DFT results

| Crystal | System | Functional | Center-to-ligand Lu-Cl separation [Å] | Cl–Lu–Cl valence angle [degrees] |
|---|---|---|---|---|
| gaseous LuCl2⁻ | singlet, anion of: lutetium dichloride | ωB97X-D3(BJ) | 2.474 | 175 |